DFT results

Calculations on Mg2YNbO6 (R3) with DFT-r2SCAN yield a total (electronic + ionic) dielectric constant of 17.2.
With DFT-PBEsol, we obtain for AsBa2NZn (P2_1/m, no. 11) (remark: doubtful) a total (electronic + ionic) dielectric constant of 27.1.
With DFT-r2SCAN, we obtain for AsBe2P3Sn2 (C2, no. 5) (+2.4% (001) biaxial strain, out-of-plane dimension fixed) (remark: doubtful) a total (electronic + ionic) dielectric constant of 12.5.
With DFT-r2SCAN, we obtain for CsRbK2O4 (C2) a total (electronic + ionic) dielectric constant of 7.1.
With DFT-r2SCAN, we obtain for BaCaO6SrTe (Cm, no. 8) a total (electronic + ionic) dielectric constant of 18.6.
With DFT-PBEsol, we obtain for the lithium silver lead iodide LiAgPb2I6 (R3, no. 146) (under an applied pressure of 4 GPa) a total (electronic + ionic) dielectric constant of 15.0.
With DFT-PBEsol, we obtain for Pb2GeSiO8 (C2/m) (on the lattice of Sn2GeSiO8) (remark: doubtful: a control may not isolate what it is meant to, or may not be quite as described) a total (electronic + ionic) dielectric constant of 18.1.
Calculations on GeO4Zr (I4_1/amd, no. 141) with DFT-PBEsol yield a total (electronic + ionic) dielectric constant of 14.9.
With DFT-PBEsol, we obtain for Al4GaN3P2 (C2, no. 5) a total (electronic + ionic) dielectric constant of 11.8.
Calculations on La2O6SiZn (R-3, no. 148) with DFT-r2SCAN yield a total (electronic + ionic) dielectric constant of 27.3.
Calculations on CdSSeZn (Pmn2_1, no. 31) with DFT-r2SCAN yield a total (electronic + ionic) dielectric constant of 9.2.
Calculations on K2PbHgCl6 (R3) with DFT-r2SCAN yield a total (electronic + ionic) dielectric constant of 12.8.
With DFT-PBEsol, we obtain for Sc2S3 (R-3c) (-0.8% biaxial strain in the (11-20) plane) a total (electronic + ionic) dielectric constant of 22.5.
With DFT-r2SCAN, we obtain for AsMg5P7 (Cm, no. 8) (remark: doubtful) a total (electronic + ionic) dielectric constant of 21.5.
With DFT-PBEsol, we obtain for the scandium niobium oxide ScNbO4 (Pnc2, no. 30) a total (electronic + ionic) dielectric constant of 27.3.
Calculations on CaLi2Rb2Se4Zn (C222, no. 21) with DFT-r2SCAN yield a total (electronic + ionic) dielectric constant of 9.9.